DFT results

We ran rev-vdW-DF2 on Nb6 Ru7 Ta1 (P-1, No. 2) and found that its mean density of states in a window of roughly ±0.4 eV centred on EF is 0.573 states/eV per atom.
When the (100) surface of Hf1 Ni2 Ti1 (P21/m, No. 11) (4.7 Å thick film) is calculated with GGA-PBEsol (remark: doubtful), the mean density of states in a window of roughly ±0.2 eV centred on EF is 1.030 states/eV per atom.